Calculated properties

quartz (silicon dioxide) (space group P3_221), boron-on-silicon substitution (B_Si), dopant: B, 11.1% / GGA-PBEsol / total spin magnetic moment of the cell 1 μ_B / maximum spin magnetic moment on a single atom 0.199 μ_B
Al2Ga3InN6 (space group P3m1), neutral native nitrogen interstitial (N_i), 36 atoms/cell / r2SCAN meta-GGA / total spin magnetic moment of the cell 1 μ_B / maximum spin magnetic moment on a single atom 0.460 μ_B
thallium tetrafluoroaluminate (TlAlF4) (space group I4/mcm), oxygen-on-fluorine substitution (O_F) (1-fold site), 1-in-16 replacement / HSE06@PBE (remark: doubtful) / total spin magnetic moment of the cell 1 μ_B
ordered GaSe0.5S0.5 (space group P6_3mc), phosphorus-on-sulfur substitution (P_S), doped at 1 in 8, biaxially strained by -1.5% in the (0001) plane / PW91 (remark: doubtful: the moment doesn't fit the electron count, so bands are partly filled on this k-mesh) / total spin magnetic moment of the cell 0.556 μ_B / maximum spin magnetic moment on a single atom 0.054 μ_B
Ga3In3As5Sb (space group P3m1), neutral vacant gallium site (Va_Ga) (site 2 of 3), 36 atoms/cell / r2SCAN meta-GGA (remark: doubtful: the moment doesn't fit the electron count, so bands are partly filled on this k-mesh) / total spin magnetic moment of the cell 0.771 μ_B / maximum spin magnetic moment on a single atom 0.049 μ_B
β-tin(IV) nitride (space group P6_3/m), neutral vacant tin site (Va_Sn), 28 atoms/cell / GGA-PBE / total spin magnetic moment of the cell 4 μ_B / maximum spin magnetic moment on a single atom 0.773 μ_B
beta-germanium(IV) nitride (space group P6_3/m), carbon-on-nitrogen substitution (C_N) (site 1 of 2), 1-in-16 replacement / DFT-LDA / total spin magnetic moment of the cell 1 μ_B / maximum spin magnetic moment on a single atom 0.767 μ_B
ordered In0.75Ga0.25Se0.75S0.25 (space group P3m1), tin-on-gallium substitution (Sn_Ga), at a (0001) biaxial strain of -1.6% (ordered structure's axes), site fraction 1/4 / PBEsol+D3(BJ) (remark: doubtful: the moment doesn't fit the electron count, so bands are partly filled on this k-mesh) / total spin magnetic moment of the cell 0.555 μ_B / maximum spin magnetic moment on a single atom 0.115 μ_B
rubidium auride (RbAu) (space group Pm-3m), platinum-on-gold substitution (Pt_Au), dopant: Pt, 25% / GGA-PBE (remark: doubtful: the moment doesn't fit the electron count, so bands are partly filled on this k-mesh) / total spin magnetic moment of the cell 0.594 μ_B / maximum spin magnetic moment on a single atom 0.526 μ_B
Al2NP (space group R3m), neutral native nitrogen interstitial (N_i), 28 atoms/cell / HSE06 hybrid DFT (remark: doubtful) / total spin magnetic moment of the cell 0.000 μ_B / maximum spin magnetic moment on a single atom 0.000 μ_B
CuAuCs6O2 (space group P-6m2), neutral vacant cesium site (Va_Cs) (site 2 of 2), 30 atoms/cell / GGA-PBEsol / total spin magnetic moment of the cell 0.999 μ_B / maximum spin magnetic moment on a single atom 0.200 μ_B
ordered AlP0.5Sb0.5 (space group R3m), neutral vacant aluminum site (Va_Al) (next to 1 P and 3 Sb), 28 atoms/cell / GGA-PBE (remark: doubtful) / total spin magnetic moment of the cell 0.245 μ_B / maximum spin magnetic moment on a single atom 0.019 μ_B
Ti2NiMnO6 (space group R3), neutral hydrogen interstitial defect (H_i), 40 atoms/cell / GGA-PBE / total spin magnetic moment of the cell 13 μ_B / maximum spin magnetic moment on a single atom 3.778 μ_B
zinc-blende AlP (space group F-43m), Pb substituting for Al, 1 in 16 / PW91 (remark: doubtful) / total spin magnetic moment of the cell 0.916 μ_B
Zn2MgO3 (space group P3m1), neutral vacant zinc site (Va_Zn) (site 2 of 2), 24-atom supercell under +0.75% (0001) biaxial strain ({111} of the parent cubic lattice) / LAK / total spin magnetic moment of the cell 2 μ_B / maximum spin magnetic moment on a single atom 0.429 μ_B
CdZn5O6 (space group P3m1), Ag substituting for Zn (site 2 of 5), 1 in 20 / HSE06 hybrid DFT (remark: doubtful) / total spin magnetic moment of the cell 1 μ_B
Mg4EuSrSb4 (space group P2/m), germanium-on-antimony substitution (Ge_Sb) (site 1 of 2), dopant: Ge, 25% / GGA-PBEsol (remark: doubtful) / total spin magnetic moment of the cell 6.666 μ_B / maximum spin magnetic moment on a single atom 6.665 μ_B
BiSb3Te6 (space group Cm), silicon-on-antimony substitution (Si_Sb) (site 3 of 3), 1-in-9 replacement / PBE0 (remark: doubtful) / total spin magnetic moment of the cell 0.000 μ_B / maximum spin magnetic moment on a single atom 0.000 μ_B
Zn3S2Se (space group P3m1), arsenic-on-sulfur substitution (As_S) (site 2 of 2), 1-in-8 replacement / GGA-PBE (remark: doubtful: the moment doesn't fit the electron count, so bands are partly filled on this k-mesh) / total spin magnetic moment of the cell 0.555 μ_B / maximum spin magnetic moment on a single atom 0.218 μ_B
InGaAl2O6 (space group R3), Pb substituting for In, 1 in 4 / GGA-PBEsol / total spin magnetic moment of the cell 0.924 μ_B / maximum spin magnetic moment on a single atom 0.235 μ_B
scheelite-type hafnium germanate, bismuth-on-germanium substitution (Bi_Ge), 1-in-4 replacement / revPBE / total spin magnetic moment of the cell 0.958 μ_B / maximum spin magnetic moment on a single atom 0.170 μ_B
SrBa5O6 (space group C2/m), rubidium-on-barium substitution (Rb_Ba) (site 1 of 3), 1-in-10 replacement / SCAN (remark: doubtful) / total spin magnetic moment of the cell 1 μ_B
α-GeTe (space group R3m), neutral Te-on-Ge antisite, 32-atom cell / HSE06 hybrid DFT / total spin magnetic moment of the cell 2 μ_B / maximum spin magnetic moment on a single atom 0.517 μ_B
α-sodium disulfide, bromine-on-sulfur substitution (Br_S) (site 2 of 2), dopant: Br, 5.56% / r2SCAN meta-GGA (remark: doubtful) / total spin magnetic moment of the cell 0.037 μ_B / maximum spin magnetic moment on a single atom 0.005 μ_B